Simulation summary

the gas-phase reaction ZnCl2(SMe2) → ZnCl2 + Me2S was studied in ωB97M-V//PBE0-D3(BJ) (remark: not checked against measurements), where its DH_298 (bond dissociation enthalpy) equals 70.7 kJ/mol, its Gibbs free energy of reaction at 298 K and 1 bar equals 33 kJ/mol, its Gibbs free energy of reaction at 500 K and 1 bar equals 6 kJ/mol and its Gibbs free energy of reaction at 700 K and 1 bar equals -21 kJ/mol.

the gas-phase reaction Cu(dmamp) → Cu + dmamp (dmamp: 1-dimethylamino-2-methyl-2-propoxo) was studied in ωB97M-V//PBE0-D3(BJ) (remark: not checked against measurements), where its DH_298 (bond dissociation enthalpy) equals 304.8 kJ/mol, its Gibbs free energy of reaction at 298 K and 1 bar equals 261 kJ/mol, its Gibbs free energy of reaction at 500 K and 1 bar equals 230 kJ/mol and its Gibbs free energy of reaction at 700 K and 1 bar equals 201 kJ/mol.

Within ωB97M-V//PBE0-D3(BJ), the gas-phase reaction SiCl3(OCH2CF3) → SiCl3 + OCH2CF3 (remark: not checked against measurements) is found to have a DH_298 (bond dissociation enthalpy) of 487.8 kJ/mol, a Gibbs free energy of reaction at 298 K and 1 bar of 431 kJ/mol, a Gibbs free energy of reaction at 500 K and 1 bar of 390 kJ/mol and a Gibbs free energy of reaction at 700 K and 1 bar of 348 kJ/mol.

the gas-phase reaction TaCl3(NH2)2 → TaCl2(NH2)2 + Cl was studied in ωB97M-V//PBE0-D3(BJ), where its DH_298 (bond dissociation enthalpy) equals 387.6 kJ/mol, its Gibbs free energy of reaction at 298 K and 1 bar equals 343 kJ/mol, its Gibbs free energy of reaction at 500 K and 1 bar equals 314 kJ/mol and its Gibbs free energy of reaction at 700 K and 1 bar equals 284 kJ/mol.

Within ωB97M-V//PBE0-D3(BJ), the gas-phase reaction SiI3 → SiI2 + I is found to have a DH_298 (bond dissociation enthalpy) of 131.2 kJ/mol, a Gibbs free energy of reaction at 298 K and 1 bar of 94 kJ/mol, a Gibbs free energy of reaction at 500 K and 1 bar of 67 kJ/mol and a Gibbs free energy of reaction at 700 K and 1 bar of 40 kJ/mol.

the gas-phase reaction Ca(OiPr)2 → Ca(OiPr) + OiPr was studied in ωB97M(2)//PBE0-D3(BJ) (remark: not checked against measurements), where its DH_298 (bond dissociation enthalpy) equals 398.0 kJ/mol.

Within PBE0-D3(BJ), the gas-phase reaction Ir(triaz)3 → Ir(triaz)2 + triaz (triaz: 1,3-diisopropyltriazenido) (remark: not checked against measurements) is found to have a DH_298 (bond dissociation enthalpy) of 281.9 kJ/mol and a ΔrS(298 K, 1 bar) of 245 J/(mol K).

the gas-phase reaction SiBr → Si + Br was studied in r²SCAN-D4//PBE0-D3(BJ), where its DH_298 (bond dissociation enthalpy) equals 370.9 kJ/mol.

Within CCSD(T)//PBE0-D3(BJ), the gas-phase reaction SiHCl3 → SiCl3 + H is found to have a DH_298 (bond dissociation enthalpy) of 388.1 kJ/mol.

the gas-phase reaction Zr(GeH3)(NMe2)3 → Zr(NMe2)3 + GeH3 was studied in ωB97M-V//PBE0-D3(BJ) (remark: not checked against measurements), where its DH_298 (bond dissociation enthalpy) equals 281.2 kJ/mol, its Gibbs free energy of reaction at 298 K and 1 bar equals 232 kJ/mol, its Gibbs free energy of reaction at 500 K and 1 bar equals 198 kJ/mol and its Gibbs free energy of reaction at 700 K and 1 bar equals 164 kJ/mol.

Within r²SCAN-D4//PBE0-D3(BJ), the gas-phase reaction SbH → Sb + H is found to have a DH_298 (bond dissociation enthalpy) of 247.7 kJ/mol.

Within ωB97M(2)//PBE0-D3(BJ), the gas-phase reaction ScCl3(AsH3) → ScCl3 + AsH3 (remark: not checked against measurements) is found to have a DH_298 (bond dissociation enthalpy) of 80.9 kJ/mol.

the gas-phase reaction Mg(acac)2(CO) → Mg(acac)2 + CO (acac: acetylacetonato) was studied in r²SCAN-D4//PBE0-D3(BJ) (remark: not checked against measurements; a ligand is only loosely held), where its DH_298 (bond dissociation enthalpy) equals 8.4 kJ/mol.

Within ωB97M-V//PBE0-D3(BJ), the gas-phase reaction BMe2Et → BMe2 + Et (remark: not checked against measurements) is found to have a DH_298 (bond dissociation enthalpy) of 423.4 kJ/mol, a Gibbs free energy of reaction at 298 K and 1 bar of 366 kJ/mol, a Gibbs free energy of reaction at 500 K and 1 bar of 326 kJ/mol and a Gibbs free energy of reaction at 700 K and 1 bar of 287 kJ/mol.

Within ωB97M-V//PBE0-D3(BJ), the gas-phase reaction FeCpEt(CO)2 → FeCpEt(CO) + CO (remark: this method missed its lab check; a ground state's spin is unsure) is found to have a DH_298 (bond dissociation enthalpy) of 111.0 kJ/mol, a Gibbs free energy of reaction at 298 K and 1 bar of 67 kJ/mol, a Gibbs free energy of reaction at 500 K and 1 bar of 36 kJ/mol and a Gibbs free energy of reaction at 700 K and 1 bar of 5 kJ/mol.

Within CCSD(T)//PBE0-D3(BJ), the gas-phase reaction AlMeCl2(CO) → AlMeCl2 + CO is found to have a DH_298 (bond dissociation enthalpy) of 34.6 kJ/mol.